Simulation summary

Formula, Space group, Method, Remark, Result, experiment
Cu2ZnGeTe2S2, "Fmm2, #42", DFT (r2SCAN), "may be too low, without LO-TO splitting", maximum phonon frequency 314 1/cm, -
copper gold indium selenide CuAuIn2Se4, "I-42m, #121", r2SCAN+rVV10, "has imaginary modes; may be too low, without LO-TO splitting", maximum phonon frequency 227 1/cm, -
niobium vanadium silicide Nb4V2Si5, "Ibam, #72", DFT (r2SCAN), -, maximum phonon frequency 461 1/cm; DOS-weighted average phonon frequency ωav 263 1/cm; Debye temperature θD from the average phonon frequency 504 K; largest phonon band gap 0 1/cm; zero-point energy correction 48.9 meV per atom; cv at 298 K 0.386 J/(g K), -
barium phosphide BaP3, "P21/c, #14", r2SCAN+rVV10, -, maximum phonon frequency 462 1/cm; DOS-weighted average phonon frequency ωav 220 1/cm; Debye temperature θD from the average phonon frequency 422 K; largest phonon band gap 173 1/cm; zero-point energy correction 41.0 meV per atom; cv at 298 K 0.384 J/(g K), -
cesium nitrate, "P31, #144", DFT (r2SCAN), -, maximum phonon frequency 1446 1/cm; highest zone-centre LO frequency 1446 1/cm; DOS-weighted average phonon frequency ωav 464 1/cm; Debye temperature θD from the average phonon frequency 890 K; largest phonon band gap 544 1/cm; zero-point energy correction 86.3 meV per atom, -
Ba2Cu2AlF12, P-1, DFT (r2SCAN), "may be too low, without LO-TO splitting", maximum phonon frequency 673 1/cm, -
vanadium(III) oxide, "C2/c, #15", r2SCAN+U, -, maximum phonon frequency 697 1/cm; highest zone-centre LO frequency 697 1/cm; DOS-weighted average phonon frequency ωav 389 1/cm; Debye temperature θD from the average phonon frequency 746 K; largest phonon band gap 0 1/cm; zero-point energy correction 72.3 meV per atom, "V2O3 (phase not stated): Debye temperature = 643 K (150 to 273 K, from elastic constants)"
CaP2N4, "Cc, #9", DFT (r2SCAN), -, maximum phonon frequency 1248 1/cm; highest zone-centre LO frequency 1246 1/cm; DOS-weighted average phonon frequency ωav 558 1/cm; Debye temperature θD from the average phonon frequency 1071 K; largest phonon band gap 0 1/cm; zero-point energy correction 103.8 meV per atom, -
zinc tantalate, "Imm2, #44", DFT (r2SCAN), -, maximum phonon frequency 954 1/cm; highest zone-centre LO frequency 954 1/cm; DOS-weighted average phonon frequency ωav 356 1/cm; Debye temperature θD from the average phonon frequency 683 K; largest phonon band gap 125 1/cm; zero-point energy correction 66.3 meV per atom, -
strontium zirconium fluoride SrZr2F11, "Ibam, #72", DFT (r2SCAN), "has imaginary modes; may be too low, without LO-TO splitting", maximum phonon frequency 599 1/cm, -
potassium metathiosilicate, "C2/m, #12", r2SCAN+rVV10, -, maximum phonon frequency 631 1/cm; highest zone-centre LO frequency 631 1/cm; DOS-weighted average phonon frequency ωav 213 1/cm; Debye temperature θD from the average phonon frequency 408 K; largest phonon band gap 86 1/cm; zero-point energy correction 39.6 meV per atom, -
Ba2V(BO3)2, C2/m, r2SCAN+U, -, maximum phonon frequency 1324 1/cm; highest zone-centre LO frequency 1323 1/cm; DOS-weighted average phonon frequency ωav 449 1/cm; Debye temperature θD from the average phonon frequency 862 K; largest phonon band gap 246 1/cm; zero-point energy correction 83.6 meV per atom, -
vacancy-ordered double perovskite cesium hexachlorotungstate(IV), -, r2SCAN+U+rVV10, -, maximum phonon frequency 335 1/cm; DOS-weighted average phonon frequency ωav 142 1/cm; Debye temperature θD from the average phonon frequency 272 K; largest phonon band gap 47 1/cm; zero-point energy correction 26.4 meV per atom; cv at 298 K 0.322 J/(g K), -
shirokshinite (K0.5Na0.5MgSi2O5F), -, DFT (r2SCAN), -, maximum phonon frequency 1148 1/cm; DOS-weighted average phonon frequency ωav 468 1/cm; Debye temperature θD from the average phonon frequency 898 K; largest phonon band gap 129 1/cm; zero-point energy correction 87.1 meV per atom; cv at 298 K 0.794 J/(g K), -
zinc cobalt aluminum oxide Zn3CoAl8O16, "P-4m2, #115", r2SCAN+U, -, maximum phonon frequency 816 1/cm; highest zone-centre LO frequency 813 1/cm; DOS-weighted average phonon frequency ωav 452 1/cm; Debye temperature θD from the average phonon frequency 868 K; largest phonon band gap 0 1/cm; zero-point energy correction 84.1 meV per atom, -
barium oxychloride, "P63mc, #186", r2SCAN+rVV10, -, maximum phonon frequency 374 1/cm; highest zone-centre LO frequency 374 1/cm; DOS-weighted average phonon frequency ωav 139 1/cm; Debye temperature θD from the average phonon frequency 266 K; largest phonon band gap 95 1/cm; zero-point energy correction 25.8 meV per atom, -
barium calcium tungstate, "C2/m, #12", DFT (r2SCAN), -, maximum phonon frequency 830 1/cm; DOS-weighted average phonon frequency ωav 295 1/cm; Debye temperature θD from the average phonon frequency 567 K; largest phonon band gap 108 1/cm; zero-point energy correction 54.9 meV per atom; cv at 298 K 0.342 J/(g K), -
silver antimonide Ag3Sb, "Pmmn, #59", DFT (r2SCAN), -, maximum phonon frequency 141 1/cm; DOS-weighted average phonon frequency ωav 82 1/cm; Debye temperature θD from the average phonon frequency 158 K; largest phonon band gap 0 1/cm; zero-point energy correction 15.3 meV per atom; cv at 298 K 0.221 J/(g K), -
Ca3Mo2Si3O12, "Ia-3d, #230", r2SCAN+U, -, maximum phonon frequency 1000 1/cm; DOS-weighted average phonon frequency ωav 438 1/cm; Debye temperature θD from the average phonon frequency 840 K; largest phonon band gap 198 1/cm; zero-point energy correction 81.4 meV per atom; cv at 298 K 0.589 J/(g K), -
NaTbO2, I41/amd, DFT (r2SCAN), -, maximum phonon frequency 582 1/cm; highest zone-centre LO frequency 578 1/cm; DOS-weighted average phonon frequency ωav 278 1/cm; Debye temperature θD from the average phonon frequency 534 K; largest phonon band gap 0 1/cm; zero-point energy correction 51.7 meV per atom, -
Ca3Cr2Ti3O12, Ia-3d, r2SCAN+U, -, maximum phonon frequency 858 1/cm; DOS-weighted average phonon frequency ωav 380 1/cm; Debye temperature θD from the average phonon frequency 730 K; largest phonon band gap 150 1/cm; zero-point energy correction 70.8 meV per atom; cv at 298 K 0.666 J/(g K), -
L21 ScPd2Al, -, DFT (r2SCAN), -, maximum phonon frequency 309 1/cm; DOS-weighted average phonon frequency ωav 161 1/cm; Debye temperature θD from the average phonon frequency 308 K; largest phonon band gap 36 1/cm; zero-point energy correction 29.9 meV per atom; cv at 298 K 0.330 J/(g K), -
YPtP, P-6m2, DFT (r2SCAN), -, maximum phonon frequency 377 1/cm; DOS-weighted average phonon frequency ωav 169 1/cm; Debye temperature θD from the average phonon frequency 324 K; largest phonon band gap 102 1/cm; zero-point energy correction 31.4 meV per atom; cv at 298 K 0.221 J/(g K), -
rubidium lutetium scandium sulfide Rb2LuScS4, "P-3m1, #164", r2SCAN+rVV10, -, maximum phonon frequency 361 1/cm; highest zone-centre LO frequency 361 1/cm; DOS-weighted average phonon frequency ωav 175 1/cm; Debye temperature θD from the average phonon frequency 336 K; largest phonon band gap 0 1/cm; zero-point energy correction 32.5 meV per atom, -
double perovskite Sr2InOsO6, -, DFT (r2SCAN), -, maximum phonon frequency 777 1/cm; DOS-weighted average phonon frequency ωav 306 1/cm; Debye temperature θD from the average phonon frequency 586 K; largest phonon band gap 72 1/cm; zero-point energy correction 56.8 meV per atom; cv at 298 K 0.352 J/(g K), -
potassium lutetium double phosphate, "P21/m, #11", DFT (r2SCAN), -, maximum phonon frequency 1159 1/cm; highest zone-centre LO frequency 1159 1/cm; DOS-weighted average phonon frequency ωav 405 1/cm; Debye temperature θD from the average phonon frequency 776 K; largest phonon band gap 329 1/cm; zero-point energy correction 75.2 meV per atom, -
β-vanadium(IV) oxide sulfate, "Pnma, #62", r2SCAN+U, -, maximum phonon frequency 1246 1/cm; highest zone-centre LO frequency 1246 1/cm; DOS-weighted average phonon frequency ωav 512 1/cm; Debye temperature θD from the average phonon frequency 982 K; largest phonon band gap 194 1/cm; zero-point energy correction 95.2 meV per atom, -
half-Heusler TiIrSb, "F-43m, #216", DFT (r2SCAN), -, maximum phonon frequency 288 1/cm; highest zone-centre LO frequency 264 1/cm; DOS-weighted average phonon frequency ωav 181 1/cm; Debye temperature θD from the average phonon frequency 348 K; largest phonon band gap 22 1/cm; zero-point energy correction 33.7 meV per atom, -
cobalt vanadium sulfide CoV2S4, "C2/m, #12", DFT (r2SCAN), "may be too low, without LO-TO splitting", maximum phonon frequency 399 1/cm, -
CH5B9Br5Cs, "P4/nmm, #129", r2SCAN+rVV10, -, maximum phonon frequency 3254 1/cm; DOS-weighted average phonon frequency ωav 710 1/cm; Debye temperature θD from the average phonon frequency 1361 K; largest phonon band gap 1514 1/cm; zero-point energy correction 132.0 meV per atom; cv at 298 K 0.442 J/(g K), -
yttrium germanide Y5Ge4, "Cmce, #64", DFT (r2SCAN), -, maximum phonon frequency 195 1/cm; DOS-weighted average phonon frequency ωav 137 1/cm; Debye temperature θD from the average phonon frequency 262 K; largest phonon band gap 0 1/cm; zero-point energy correction 25.4 meV per atom; cv at 298 K 0.294 J/(g K), -
Cs2KRhF6, Fm-3m, DFT (r2SCAN), -, maximum phonon frequency 549 1/cm; highest zone-centre LO frequency 549 1/cm; DOS-weighted average phonon frequency ωav 214 1/cm; Debye temperature θD from the average phonon frequency 411 K; largest phonon band gap 215 1/cm; zero-point energy correction 39.8 meV per atom, -